Relaxed structures from a DFT study of Co substituting for Ti at the coincidence interface of C54 TiSi2(001) with two sheets of graphene

They can include metastable forms and reference structures, such as a clean host or a free molecule. Learned potentials proposed many of the starting structures, and made any amorphous part.

A periodic cell (CoSi64Ti31), relaxed in r2SCAN+rVV10:
96
Lattice="9.5415 0 0 4.7707 8.214 8.507 4.7707 -8.214 8.507" pbc="T T T"
Si 3.577 -0.725 2.126
Si 8.347 -0.728 2.125
Si 5.965 0.714 2.128
Si 10.73 0.713 2.125
Ti 3.576 2.051 2.125
Ti 8.347 2.051 2.125
Ti 7.155 -4.086 4.26
Si 4.761 -2.767 4.256
Si 9.535 -2.796 4.254
Si 7.147 -1.325 4.256
Si 11.923 -1.335 4.25
Ti 4.767 0.006 4.253
Ti 9.534 0.001 4.255
Si 7.151 1.341 4.26
Si 11.918 1.328 4.254
Si 4.775 2.781 4.255
Si 9.542 2.769 4.261
Si 8.35 -4.842 6.369
Si 13.113 -4.826 6.377
Si 5.955 -3.382 6.386
Si 10.726 -3.394 6.374
Ti 8.337 -2.063 6.374
Ti 13.107 -2.049 6.383
Si 5.955 -0.714 6.384
Si 10.724 -0.724 6.372
Si 8.338 0.718 6.381
Si 13.117 0.736 6.39
Ti 10.742 2.046 6.398
Ti 5.95 2.056 6.398
Si 8.354 3.389 6.38
Si 13.117 3.37 6.388
Si 5.969 4.831 6.374
Si 10.739 4.821 6.385
Ti 3.586 6.152 6.383
Ti 7.156 -8.209 8.508
Ti 11.93 -8.213 8.505
Si 4.773 -6.875 8.497
Si 9.547 -6.887 8.503
Si 7.148 -5.434 8.505
Si 11.921 -5.443 8.498
Ti 9.539 -4.107 8.508
Ti 14.306 -4.102 8.504
Si 7.154 -2.773 8.508
Si 11.92 -2.783 8.502
Si 9.531 -1.34 8.502
Si 14.305 -1.311 8.504
Ti 7.127 0.025 8.523
Ti 11.925 -0.018 8.499
Si 9.543 1.337 8.506
Si 7.15 2.77 8.506
Ti 4.769 4.128 8.5
Ti 9.566 4.086 8.523
Si 7.162 5.446 8.502
Si 11.93 5.418 8.503
Si 4.774 6.888 8.503
Si 9.541 6.88 8.51
Si 14.274 1.338 8.576
Si 11.96 2.769 8.575
Si 10.736 -4.821 10.632
Si 15.5 -4.821 10.634
Si 8.348 -3.383 10.634
Si 13.118 -3.38 10.633
Ti 10.736 -2.05 10.629
Ti 15.5 -2.051 10.634
Si 8.348 -0.725 10.632
Si 13.119 -0.745 10.632
Si 10.716 0.695 10.606
Co 13.114 2.049 10.632
Ti 8.347 2.052 10.632
Si 5.982 3.414 10.605
Si 8.348 4.832 10.634
Si 13.117 4.856 10.633
Ti 10.735 6.154 10.635
Ti 15.499 6.153 10.629
Si 5.98 0.693 10.662
Si 10.715 3.413 10.66
Ti 9.567 0.024 12.745
Si 11.962 1.338 12.692
Si 14.273 2.768 12.691
Ti 16.669 4.085 12.744
Ti 7.157 -4.107 12.759
Ti 11.93 -4.101 12.762
Si 9.542 -2.772 12.755
Si 14.316 -2.781 12.762
Si 7.162 -1.339 12.763
Si 11.93 -1.309 12.762
Ti 14.311 -0.015 12.767
Si 16.694 1.338 12.759
Si 9.544 2.769 12.759
Ti 13.128 -2.05 14.881
Si 10.74 -0.714 14.881
Si 15.513 -0.726 14.893
Si 8.354 0.718 14.886
Si 13.118 0.735 14.879
Ti 15.492 2.045 14.865
Ti 10.743 2.058 14.866

A periodic cell (C48CoSi42Ti20), relaxed in r2SCAN+rVV10 with the first 33 atoms held:
111
Lattice="7.103 4.1253 0 -7.1453 4.1253 0 0.7723 -0.3913 22.6461" pbc="T T T"
C 6.3 3.184 16.144
C 0.373 1.12 16.191
C 2.747 1.121 16.25
C -0.817 1.809 16.179
C 1.558 1.809 16.234
C 3.932 1.809 16.219
C -0.826 3.184 16.191
C 1.55 3.184 16.238
C 3.924 3.184 16.204
C -2.015 3.872 16.206
C 0.36 3.873 16.208
C 2.735 3.872 16.236
C 5.109 3.873 16.162
C 7.485 3.872 16.178
C -2.023 5.246 16.186
C 0.351 5.247 16.192
C 5.1 5.247 16.18
C -0.837 5.934 16.155
C 1.536 5.935 16.239
C 3.912 5.934 16.238
C 1.527 7.309 16.238
C -3.199 3.184 16.254
C -4.39 3.873 16.267
C 2.726 5.246 16.253
Ti 2.7 6.632 19.547
Si 2.602 1.173 19.602
Ti 0.351 2.51 19.553
Ti 5.094 2.506 19.554
Si -1.908 3.836 19.601
Si 2.838 3.839 19.601
Si 7.571 3.85 19.591
Si 0.211 5.307 19.597
Si 4.976 5.291 19.595
Ti 0.769 0.836 1.194
Si -1.576 2.22 1.203
Si 3.18 2.22 1.191
Si -4.035 3.572 1.19
Si 0.715 3.578 1.199
Si 5.473 3.574 1.201
Ti -1.626 4.959 1.196
Ti 3.122 4.961 1.19
Si 0.773 6.348 1.195
Si -0.454 1.505 3.325
Ti -2.812 2.899 3.326
Ti 1.954 2.904 3.318
Si -5.14 4.299 3.317
Si -0.402 4.294 3.329
Si 4.346 4.298 3.306
Si -2.86 5.612 3.322
Si 1.894 5.632 3.305
Ti -0.45 7.018 3.341
Si 1.895 1.507 5.447
Ti 4.354 2.903 5.413
Si 1.944 4.304 5.445
Ti 1.916 7.021 5.439
Ti -0.445 2.893 5.455
Si -2.756 4.301 5.486
Si 6.719 4.296 5.473
Si -0.474 5.611 5.491
Si 4.276 5.631 5.457
Si 3.054 3.387 7.447
Co -4.026 5.054 7.358
Si -6.247 3.763 7.527
Si -1.719 6.23 7.547
Si 0.689 2.249 7.57
Si -3.921 2.376 7.561
Si -1.568 3.483 7.625
Ti 5.459 4.901 7.623
Ti 0.776 4.991 7.673
Si 3.065 4.842 9.301
Si -0.273 6.947 9.328
Si 3.212 2.099 9.62
Si -4.073 3.869 9.55
Si 0.687 3.437 9.652
Ti -1.682 4.875 9.714
Ti 0.794 0.962 9.781
Si -1.52 2.262 9.786
Ti 5.048 3.941 10.676
C -1.973 6.527 12.607
C -0.781 7.213 12.65
C 0.443 1.034 12.729
C 3.977 3.093 12.747
C -0.772 4.46 12.74
C 6.352 4.467 12.652
C -1.966 5.141 12.662
C 0.427 2.403 12.849
C -0.767 3.09 12.846
C -5.519 4.466 12.83
C -3.146 4.463 12.84
C 0.416 5.155 12.817
C 5.157 5.157 12.789
C 0.411 6.524 12.773
C -1.951 2.409 12.882
C 2.795 2.401 12.867
C 1.61 3.09 12.93
C 3.971 4.467 12.863
C -4.336 5.156 12.875
C 1.588 7.212 12.889
C -3.138 3.094 12.953
C 1.599 4.467 12.953
C 2.781 5.157 12.991
C 2.775 6.53 13
Si 1.557 1.842 21.716
Si -0.863 3.171 21.716
Si 3.886 3.173 21.715
Ti -3.226 4.568 21.666
Ti 1.522 4.57 21.669
Ti 6.274 4.569 21.681
Si -0.844 5.964 21.715
Si 3.909 5.961 21.707
Si 1.491 7.304 21.707

A periodic cell (C48CoSi42Ti20), relaxed in r2SCAN+rVV10 with the first 33 atoms held:
111
Lattice="7.103 4.1253 0 -7.1453 4.1253 0 0.7723 -0.3913 22.6461" pbc="T T T"
C 6.3 3.184 16.144
C 0.373 1.12 16.191
C 2.747 1.121 16.25
C -0.817 1.809 16.179
C 1.558 1.809 16.234
C 3.932 1.809 16.219
C -0.826 3.184 16.191
C 1.55 3.184 16.238
C 3.924 3.184 16.204
C -2.015 3.872 16.206
C 0.36 3.873 16.208
C 2.735 3.872 16.236
C 5.109 3.873 16.162
C 7.485 3.872 16.178
C -2.023 5.246 16.186
C 0.351 5.247 16.192
C 5.1 5.247 16.18
C -0.837 5.934 16.155
C 1.536 5.935 16.239
C 3.912 5.934 16.238
C 1.527 7.309 16.238
C -3.199 3.184 16.254
C -4.39 3.873 16.267
C 2.726 5.246 16.253
Ti 2.7 6.632 19.547
Si 2.602 1.173 19.602
Ti 0.351 2.51 19.553
Ti 5.094 2.506 19.554
Si -1.908 3.836 19.601
Si 2.838 3.839 19.601
Si 7.571 3.85 19.591
Si 0.211 5.307 19.597
Si 4.976 5.291 19.595
Ti 0.773 0.825 1.167
Si -1.565 2.208 1.179
Si 3.177 2.209 1.173
Si -4.03 3.571 1.168
Si 0.724 3.573 1.172
Si 5.469 3.568 1.181
Ti -1.624 4.954 1.173
Ti 3.125 4.957 1.168
Si 0.778 6.339 1.176
Si -0.454 1.462 3.299
Ti -2.799 2.884 3.286
Ti 1.944 2.884 3.298
Si -5.155 4.285 3.286
Si -0.405 4.282 3.28
Si 4.348 4.299 3.291
Si -2.852 5.611 3.287
Si 1.915 5.625 3.284
Ti -0.45 7.02 3.31
Si 1.91 1.479 5.414
Ti -0.414 2.894 5.374
Ti 4.307 2.879 5.385
Si -2.766 4.242 5.433
Si 1.962 4.298 5.41
Si -0.471 5.618 5.425
Si 4.388 5.586 5.449
Ti 1.904 7.013 5.397
Si 6.609 4.302 5.519
Si 3.002 3.382 7.443
Si 3.053 6.326 7.416
Si 0.754 2.243 7.506
Si -1.614 3.486 7.537
Si -6.277 3.676 7.521
Si -1.669 6.244 7.487
Ti -3.967 4.919 7.562
Ti 0.725 4.968 7.595
Co -2.892 2.535 9.195
Si 2.942 4.839 9.356
Si -0.208 6.89 9.421
Si 0.836 3.524 9.621
Ti 0.855 0.938 9.675
Si 3.247 2.263 9.729
Ti -1.684 4.925 9.656
Si -4.18 4.022 10.026
Si -1.068 2.355 10.22
Ti 5.116 4.047 10.755
C -2 6.623 12.708
C 3.947 3.188 12.79
C -1.995 5.241 12.818
C -0.807 7.316 12.8
C -0.804 4.561 12.895
C 3.941 4.568 12.869
C 6.33 4.565 12.903
C 0.385 5.254 12.905
C 5.131 5.257 12.918
C 0.382 6.626 12.915
C 2.766 2.498 12.97
C -0.794 3.191 13.039
C 1.583 3.188 13.028
C -3.174 4.565 13.019
C 1.57 4.566 12.963
C 2.751 5.259 12.976
C 1.594 0.44 13.137
C 0.411 1.128 13.082
C 2.781 1.131 13.086
C -1.982 2.508 13.053
C 0.399 2.501 13.097
C -3.167 3.192 13.104
C 2.746 6.625 13.09
C 1.556 7.312 13.081
Si 1.547 1.834 21.702
Si -0.86 3.165 21.705
Si 3.893 3.169 21.702
Ti -3.229 4.563 21.652
Ti 1.523 4.566 21.655
Ti 6.272 4.563 21.662
Si -0.844 5.961 21.705
Si 3.909 5.96 21.697
Si 1.488 7.294 21.696

A periodic cell (C48CoSi42Ti20), relaxed in r2SCAN+rVV10 with the first 33 atoms held:
111
Lattice="7.103 4.1253 0 -7.1453 4.1253 0 0.7723 -0.3913 22.6461" pbc="T T T"
C 6.3 3.184 16.144
C 0.373 1.12 16.191
C 2.747 1.121 16.25
C -0.817 1.809 16.179
C 1.558 1.809 16.234
C 3.932 1.809 16.219
C -0.826 3.184 16.191
C 1.55 3.184 16.238
C 3.924 3.184 16.204
C -2.015 3.872 16.206
C 0.36 3.873 16.208
C 2.735 3.872 16.236
C 5.109 3.873 16.162
C 7.485 3.872 16.178
C -2.023 5.246 16.186
C 0.351 5.247 16.192
C 5.1 5.247 16.18
C -0.837 5.934 16.155
C 1.536 5.935 16.239
C 3.912 5.934 16.238
C 1.527 7.309 16.238
C -3.199 3.184 16.254
C -4.39 3.873 16.267
C 2.726 5.246 16.253
Ti 2.7 6.632 19.547
Si 2.602 1.173 19.602
Ti 0.351 2.51 19.553
Ti 5.094 2.506 19.554
Si -1.908 3.836 19.601
Si 2.838 3.839 19.601
Si 7.571 3.85 19.591
Si 0.211 5.307 19.597
Si 4.976 5.291 19.595
Ti 0.774 0.822 1.179
Si -1.569 2.204 1.183
Si 3.176 2.204 1.18
Si -4.026 3.566 1.181
Si 0.72 3.57 1.18
Si 5.474 3.567 1.188
Ti -1.623 4.949 1.175
Ti 3.127 4.951 1.183
Si 0.781 6.334 1.183
Si -0.447 1.483 3.299
Ti -2.798 2.873 3.295
Ti 1.946 2.889 3.291
Si -5.151 4.266 3.3
Si -0.404 4.279 3.298
Si 4.347 4.279 3.304
Si -2.848 5.609 3.293
Si 1.899 5.616 3.31
Ti -0.447 7.002 3.312
Si 1.904 1.496 5.391
Ti -0.419 2.876 5.401
Ti 4.329 2.881 5.407
Si -2.752 4.271 5.396
Si 1.977 4.288 5.437
Ti 1.925 7.006 5.44
Si 6.7 4.269 5.455
Si -0.442 5.599 5.457
Si 4.279 5.597 5.454
Si -1.634 3.434 7.532
Si 3.099 3.402 7.527
Ti -4.014 4.945 7.492
Si -1.673 6.278 7.505
Si 0.78 2.246 7.55
Si -3.911 2.354 7.567
Ti 5.493 4.895 7.634
Ti 0.805 4.984 7.65
Si 0.768 7.793 7.555
Co -1.646 4.822 9.24
Si 3.039 4.942 9.359
Si -0.379 6.863 9.408
Si 0.471 3.489 9.649
Ti 0.918 0.923 9.732
Si 3.469 2.057 9.723
Si -1.65 2.302 9.765
Si -3.848 3.728 9.758
Ti 4.986 4.003 10.732
C 6.223 4.609 12.719
C 0.313 1.178 12.764
C 6.231 3.227 12.779
C 5.029 5.303 12.816
C 1.498 0.485 12.851
C 0.297 2.546 12.91
C 5.045 2.539 12.869
C -2.081 2.554 12.938
C 3.85 3.232 12.889
C 3.843 4.611 12.872
C 0.28 6.665 12.858
C 1.46 7.355 12.893
C 2.677 1.173 12.987
C 2.665 2.543 12.986
C -3.268 3.236 13.011
C -0.895 3.235 12.968
C 1.479 3.232 12.985
C -3.276 4.609 13.038
C -0.904 4.607 12.997
C 1.471 4.609 12.985
C -2.092 5.292 12.997
C 0.283 5.297 12.954
C 2.649 5.301 12.959
C 2.645 6.671 12.977
Si 1.549 1.831 21.708
Si -0.861 3.161 21.707
Si 3.886 3.165 21.708
Ti -3.229 4.559 21.662
Ti 1.519 4.562 21.659
Ti 6.27 4.558 21.669
Si -0.845 5.958 21.707
Si 3.905 5.953 21.701
Si 1.488 7.292 21.7

A slab (C48CoSi42Ti20, net moment 1 μB), relaxed in r2SCAN+rVV10 with the first 33 atoms held:
111
Lattice="7.103 4.1253 0 -7.1453 4.1253 0 0 0 32.85" pbc="T T F"
C 0.373 1.12 9.804
C -0.817 1.809 9.791
C 1.558 1.809 9.846
C -0.826 3.184 9.804
C 1.55 3.184 9.85
C 3.924 3.184 9.816
C -2.015 3.872 9.819
C 0.36 3.873 9.82
C 2.735 3.872 9.849
C 5.109 3.873 9.774
C -2.023 5.246 9.799
C 0.351 5.247 9.805
C 5.1 5.247 9.793
C -3.213 5.934 9.832
C -0.837 5.934 9.768
C -0.845 7.309 9.757
C 0.34 7.997 9.791
C -3.199 3.184 9.867
C -4.39 3.873 9.879
C -4.398 5.246 9.863
C 2.726 5.246 9.866
C 1.536 5.935 9.852
C 3.912 5.934 9.851
C 1.527 7.309 9.851
Ti 0.351 2.51 13.166
Si -1.908 3.836 13.214
Si 2.838 3.839 13.213
Si -4.543 5.298 13.215
Si 0.211 5.307 13.21
Si 4.976 5.291 13.208
Ti -2.051 6.631 13.166
Ti 2.7 6.632 13.16
Si 0.426 7.975 13.204
C -0.818 0.531 6.473
C -2.008 1.22 6.48
C 0.367 1.22 6.485
C -4.391 2.594 6.506
C -2.016 2.594 6.487
C 0.359 2.594 6.488
C 2.733 2.594 6.498
C -5.581 3.282 6.497
C -3.206 3.282 6.501
C -0.831 3.282 6.483
C 1.544 3.282 6.497
C 3.918 3.282 6.486
C -5.589 4.656 6.497
C -3.214 4.657 6.497
C -0.839 4.656 6.479
C 1.535 4.656 6.497
C 3.91 4.656 6.489
C -4.404 5.345 6.502
C -2.029 5.345 6.48
C 0.346 5.345 6.483
C 2.721 5.345 6.502
C -2.037 6.719 6.473
C 0.338 6.719 6.48
C -0.852 7.407 6.469
Si 1.553 1.842 15.322
Si -0.859 3.17 15.322
Si 3.892 3.174 15.322
Ti -3.225 4.569 15.275
Ti 1.524 4.573 15.278
Ti 6.273 4.569 15.286
Si -0.842 5.967 15.321
Si 3.911 5.966 15.316
Si 1.492 7.302 15.316
Si -3.255 3.185 17.443
Ti -5.599 4.572 17.442
Ti -0.848 4.567 17.439
Ti 3.9 4.572 17.44
Si -3.194 5.953 17.442
Si 1.551 5.96 17.447
Si -0.797 1.827 17.454
Si 1.497 3.188 17.451
Si -0.898 7.309 17.451
Si 0.329 1.116 19.576
Ti -2.03 2.506 19.571
Ti 2.73 2.512 19.567
Si -4.377 3.907 19.564
Si 0.371 3.894 19.573
Si 5.123 3.914 19.556
Si -2.072 5.226 19.552
Si 2.675 5.241 19.556
Ti 0.326 6.633 19.579
Ti -2.043 6.626 21.636
Ti 0.354 2.504 21.709
Si -2.016 3.912 21.698
Si 2.746 3.932 21.705
Si -4.443 5.232 21.697
Si 0.325 5.234 21.707
Si 5.055 5.226 21.72
Ti 2.688 6.631 21.668
Si 0.342 8.021 21.722
Si -3.176 1.963 23.795
Si 3.887 3.094 23.758
Si -0.848 3.175 23.814
Si -5.527 3.276 23.799
Si -0.901 5.9 23.771
Si 1.616 1.913 23.853
Ti -3.215 4.592 23.915
Ti 1.532 4.632 23.912
Ti 6.291 4.562 23.895
Co -1.89 6.966 25.595
Si 3.732 4.605 25.66
Si 0.461 6.526 25.697
Si -0.838 1.952 25.917
Si 1.395 3.117 25.964
Ti -0.958 4.47 25.975
Ti -5.635 4.672 25.979
Si -3.343 3.16 26.112
Si -3.312 5.519 26.503

A slab (C48CoSi42Ti20, net moment 0.6 μB), relaxed in r2SCAN+rVV10 with the first 33 atoms held:
111
Lattice="7.103 4.1253 0 -7.1453 4.1253 0 0 0 32.85" pbc="T T F"
C 0.373 1.12 9.804
C -0.817 1.809 9.791
C 1.558 1.809 9.846
C -0.826 3.184 9.804
C 1.55 3.184 9.85
C 3.924 3.184 9.816
C -2.015 3.872 9.819
C 0.36 3.873 9.82
C 2.735 3.872 9.849
C 5.109 3.873 9.774
C -2.023 5.246 9.799
C 0.351 5.247 9.805
C 5.1 5.247 9.793
C -3.213 5.934 9.832
C -0.837 5.934 9.768
C -0.845 7.309 9.757
C 0.34 7.997 9.791
C -3.199 3.184 9.867
C -4.39 3.873 9.879
C -4.398 5.246 9.863
C 2.726 5.246 9.866
C 1.536 5.935 9.852
C 3.912 5.934 9.851
C 1.527 7.309 9.851
Ti 0.351 2.51 13.166
Si -1.908 3.836 13.214
Si 2.838 3.839 13.213
Si -4.543 5.298 13.215
Si 0.211 5.307 13.21
Si 4.976 5.291 13.208
Ti -2.051 6.631 13.166
Ti 2.7 6.632 13.16
Si 0.426 7.975 13.204
C -0.821 0.483 6.473
C -2.011 1.171 6.482
C 0.364 1.171 6.485
C -4.394 2.546 6.508
C -2.019 2.546 6.489
C 0.356 2.546 6.489
C 2.73 2.546 6.501
C -5.584 3.234 6.499
C -3.209 3.234 6.504
C -0.834 3.234 6.484
C 1.541 3.234 6.499
C 3.915 3.234 6.489
C -5.592 4.608 6.499
C -3.217 4.608 6.5
C -0.842 4.608 6.48
C 1.532 4.608 6.498
C 3.907 4.608 6.492
C -4.407 5.297 6.505
C -2.032 5.297 6.483
C 0.343 5.297 6.484
C 2.717 5.297 6.504
C -2.04 6.671 6.476
C 0.334 6.671 6.481
C -0.855 7.359 6.47
Si 1.555 1.846 15.322
Si -0.857 3.174 15.323
Si 3.891 3.173 15.323
Ti -3.226 4.571 15.276
Ti 1.524 4.572 15.276
Ti 6.275 4.569 15.286
Si -0.84 5.967 15.325
Si 3.908 5.963 15.315
Si 1.491 7.299 15.314
Si -0.8 1.825 17.447
Si -3.253 3.187 17.437
Ti -5.602 4.572 17.433
Ti -0.85 4.57 17.448
Ti 3.901 4.568 17.443
Si -3.198 5.951 17.45
Si 1.555 5.955 17.448
Si 1.492 3.19 17.453
Si -0.897 7.31 17.453
Si -4.379 3.903 19.537
Si 0.328 1.123 19.56
Ti -2.027 2.51 19.555
Ti 2.726 2.518 19.574
Si 0.373 3.91 19.586
Si 5.124 3.898 19.57
Si -2.07 5.242 19.573
Si 2.671 5.223 19.561
Ti 0.327 6.629 19.579
Ti 2.702 6.632 21.636
Ti 0.342 2.502 21.696
Si -1.972 3.903 21.684
Si -4.431 5.217 21.663
Si 5.033 5.22 21.685
Ti -2.05 6.633 21.701
Si 0.333 8.032 21.692
Si 2.747 3.928 21.758
Si 0.301 5.245 21.755
Si -3.162 1.989 23.74
Si -5.53 3.234 23.727
Si 1.666 1.898 23.764
Ti -3.179 4.618 23.821
Si -0.85 3.1 23.878
Si 3.926 3.148 23.938
Ti 6.29 4.566 23.853
Si -0.893 5.977 23.9
Ti 1.49 4.584 23.955
Co -5.533 4.599 25.52
Si 3.435 4.846 25.711
Si 0.685 6.487 25.742
Si 1.324 2.848 25.945
Si -3.485 3.277 26.036
Ti -1.017 4.415 25.974
Si -0.822 1.742 26.162
Ti 5.478 3.373 26.183
Si -3.517 5.666 26.303

A slab (C48CoSi42Ti20, net moment 1.1 μB), relaxed in r2SCAN+rVV10 with the first 33 atoms held:
111
Lattice="7.103 4.1253 0 -7.1453 4.1253 0 0 0 32.85" pbc="T T F"
C 0.373 1.12 9.804
C -0.817 1.809 9.791
C 1.558 1.809 9.846
C -0.826 3.184 9.804
C 1.55 3.184 9.85
C 3.924 3.184 9.816
C -2.015 3.872 9.819
C 0.36 3.873 9.82
C 2.735 3.872 9.849
C 5.109 3.873 9.774
C -2.023 5.246 9.799
C 0.351 5.247 9.805
C 5.1 5.247 9.793
C -3.213 5.934 9.832
C -0.837 5.934 9.768
C -0.845 7.309 9.757
C 0.34 7.997 9.791
C -3.199 3.184 9.867
C -4.39 3.873 9.879
C -4.398 5.246 9.863
C 2.726 5.246 9.866
C 1.536 5.935 9.852
C 3.912 5.934 9.851
C 1.527 7.309 9.851
Ti 0.351 2.51 13.166
Si -1.908 3.836 13.214
Si 2.838 3.839 13.213
Si -4.543 5.298 13.215
Si 0.211 5.307 13.21
Si 4.976 5.291 13.208
Ti -2.051 6.631 13.166
Ti 2.7 6.632 13.16
Si 0.426 7.975 13.204
C 0.234 1.127 6.484
C -2.15 2.502 6.492
C 0.225 2.502 6.489
C 2.6 2.501 6.503
C -3.339 3.19 6.506
C -0.965 3.19 6.485
C 1.41 3.19 6.499
C 3.785 3.19 6.492
C -5.722 4.564 6.498
C -3.348 4.564 6.503
C -0.973 4.564 6.481
C 1.402 4.564 6.497
C 3.777 4.564 6.495
C 6.151 4.564 6.473
C -4.537 5.253 6.506
C -2.162 5.253 6.486
C 0.212 5.253 6.483
C 2.587 5.253 6.505
C 4.962 5.253 6.484
C -2.171 6.627 6.479
C 0.204 6.627 6.479
C 2.579 6.627 6.508
C -0.985 7.315 6.47
C 1.389 7.315 6.497
Si 1.552 1.843 15.323
Si -0.86 3.171 15.322
Si 3.889 3.173 15.323
Ti -3.227 4.569 15.275
Ti 1.523 4.572 15.277
Ti 6.272 4.567 15.286
Si -0.842 5.966 15.323
Si 3.909 5.964 15.316
Si 1.489 7.3 15.316
Si -0.803 1.825 17.449
Si -3.26 3.186 17.44
Ti -5.603 4.571 17.44
Ti -0.853 4.567 17.444
Ti 3.895 4.57 17.443
Si -3.199 5.95 17.445
Si 1.551 5.956 17.45
Si 1.488 3.189 17.45
Si -0.9 7.309 17.453
Si 0.323 1.116 19.567
Ti -2.034 2.508 19.559
Ti 2.72 2.514 19.566
Si -4.384 3.901 19.558
Si 0.37 3.907 19.582
Si 5.119 3.901 19.561
Si -2.077 5.233 19.566
Si 2.669 5.227 19.57
Ti 0.323 6.625 19.581
Ti 0.341 2.503 21.7
Si -1.992 3.906 21.685
Si 2.749 3.909 21.738
Si -4.44 5.242 21.679
Si 0.299 5.237 21.748
Si 5.033 5.226 21.682
Ti -2.04 6.632 21.68
Ti 2.689 6.63 21.673
Si 0.345 8.023 21.691
Si 1.573 1.864 23.813
Si -3.156 1.964 23.78
Si -5.557 3.255 23.794
Ti -3.226 4.569 23.83
Ti 6.27 4.565 23.811
Si -0.866 3.119 23.858
Si 3.945 3.065 23.865
Ti 1.536 4.6 23.938
Si -0.926 5.968 23.886
Si 3.71 4.679 25.681
Si 0.605 6.458 25.799
Si 1.407 3.039 25.93
Co 5.644 3.419 25.921
Si -0.829 1.778 25.991
Ti -0.907 4.462 25.971
Ti -5.573 4.647 25.957
Si -3.319 3.324 26.096
Si -3.129 5.795 26.159

A slab (C48CoSi42Ti20, net moment 0.1 μB), relaxed in r2SCAN+rVV10 with the first 33 atoms held:
111
Lattice="7.103 4.1253 0 -7.1453 4.1253 0 0 0 32.85" pbc="T T F"
C 0.373 1.12 9.804
C -0.817 1.809 9.791
C 1.558 1.809 9.846
C -0.826 3.184 9.804
C 1.55 3.184 9.85
C 3.924 3.184 9.816
C -2.015 3.872 9.819
C 0.36 3.873 9.82
C 2.735 3.872 9.849
C 5.109 3.873 9.774
C -2.023 5.246 9.799
C 0.351 5.247 9.805
C 5.1 5.247 9.793
C -3.213 5.934 9.832
C -0.837 5.934 9.768
C -0.845 7.309 9.757
C 0.34 7.997 9.791
C -3.199 3.184 9.867
C -4.39 3.873 9.879
C -4.398 5.246 9.863
C 2.726 5.246 9.866
C 1.536 5.935 9.852
C 3.912 5.934 9.851
C 1.527 7.309 9.851
Ti 0.351 2.51 13.166
Si -1.908 3.836 13.214
Si 2.838 3.839 13.213
Si -4.543 5.298 13.215
Si 0.211 5.307 13.21
Si 4.976 5.291 13.208
Ti -2.051 6.631 13.166
Ti 2.7 6.632 13.16
Si 0.426 7.975 13.204
C 0.32 1.167 6.485
C -2.063 2.541 6.489
C 0.311 2.541 6.489
C 2.686 2.541 6.501
C -3.253 3.23 6.504
C -0.878 3.23 6.484
C 1.496 3.23 6.499
C 3.871 3.23 6.489
C -5.636 4.604 6.498
C -3.261 4.604 6.5
C -0.887 4.604 6.48
C 1.488 4.604 6.498
C 3.863 4.604 6.492
C 6.238 4.604 6.473
C -4.451 5.292 6.505
C -2.076 5.292 6.483
C 0.299 5.292 6.484
C 2.673 5.292 6.504
C 5.048 5.292 6.482
C -2.084 6.666 6.476
C 0.29 6.666 6.48
C 2.665 6.666 6.508
C -0.899 7.355 6.47
C 1.475 7.355 6.498
Si 1.553 1.842 15.322
Si -0.859 3.17 15.322
Si 3.891 3.174 15.323
Ti -3.225 4.569 15.277
Ti 1.523 4.572 15.277
Ti 6.274 4.568 15.284
Si -0.841 5.968 15.323
Si 3.909 5.965 15.315
Si 1.49 7.3 15.316
Si -0.798 1.824 17.447
Si -3.255 3.187 17.441
Si 1.492 3.191 17.45
Ti -5.6 4.57 17.441
Ti -0.85 4.568 17.441
Ti 3.899 4.571 17.444
Si -3.198 5.949 17.446
Si 1.554 5.955 17.449
Si -0.899 7.311 17.453
Si 0.326 1.115 19.567
Ti -2.027 2.505 19.553
Ti 2.722 2.51 19.562
Si -4.379 3.897 19.559
Si 0.37 3.905 19.575
Si 5.123 3.898 19.566
Si -2.074 5.237 19.564
Si 2.673 5.23 19.571
Ti 0.325 6.626 19.58
Ti 0.358 2.508 21.69
Si -1.986 3.905 21.676
Si 2.776 3.913 21.715
Si -4.457 5.235 21.675
Si 0.299 5.234 21.741
Si 5.043 5.219 21.689
Ti -2.044 6.625 21.689
Ti 2.69 6.63 21.678
Si 0.343 8.022 21.708
Si 1.608 1.888 23.822
Si -3.13 1.986 23.762
Si -0.87 3.109 23.838
Si -5.577 3.241 23.811
Ti -3.233 4.573 23.798
Ti 6.277 4.595 23.849
Si 3.971 3.059 23.927
Ti 1.584 4.603 23.895
Si -0.882 6.025 23.893
Co -0.892 4.492 25.558
Si 3.629 4.712 25.654
Si 0.747 6.213 25.814
Si 1.158 3.116 25.918
Si -3.108 3.241 26.039
Ti -5.524 4.634 25.976
Si -0.884 1.852 26.12
Ti 5.713 3.362 26.216
Si -3.09 5.634 26.233
